Calculated properties

## CaZn4Ge3 in P4/mmm, neutral Ge vacancy (8-fold site), 32-atom cell, from the pure elements
MACE-MPA-0 (machine-learned potential) results
formation energy: 0.4 eV